[Boltzmann equation in r2SCAN+rVV10] Bi2 Cl1 O4 Y1 [P4/mmm], temperature: 300: orientation-averaged phonon thermal conductivity at 300 K from r²SCAN Boltzmann transport calculations = 9.03 W/(m K), minimum principal component of κph(300 K) from the BTE at the r²SCAN level = 1.90 W/(m K), anisotropy factor κ_lat(max)/κ_lat(min) at T = 300 K from the BTE with the r2SCAN meta-GGA = 6.63, mean fractional phonon linewidth at T = 300 K from r²SCAN Boltzmann transport calculations = 2.3 %, fractional contribution of intermode tunnelling to κph at T = 300 K from the phonon Boltzmann equation in r2SCAN = 3 %
[Boltzmann equation in r2SCAN+rVV10] Br2 Ho1 O2 Sc1 [Pmmn], temperature: 300: orientation-averaged phonon thermal conductivity at 300 K from r²SCAN Boltzmann transport calculations = 6.10 W/(m K), minimum principal component of κph(300 K) from the BTE at the r²SCAN level = 0.37 W/(m K), anisotropy factor κ_lat(max)/κ_lat(min) at T = 300 K from the BTE with the r2SCAN meta-GGA = 24.41, mean fractional phonon linewidth at T = 300 K from r²SCAN Boltzmann transport calculations = 2.1 %, fractional contribution of intermode tunnelling to κph at T = 300 K from the phonon Boltzmann equation in r2SCAN = 3 %